Computed values

We ran ωB97M-V/SMD//B3LYP-D4 on the aqueous species AlCl₂(H₂O)–SbH₂ (prior to attack on the bond marked by the dash) and found that its Wiberg bond index of the Al–Sb bond to the leaving group is 0.93, its IAO partial charge of the central Al is 0.91 e, its IAO charge on the leaving Sb is 0.02 e, its HOMO level is -8.376 eV and its ε_LUMO (orbital may be diffuse) is 0.508 eV.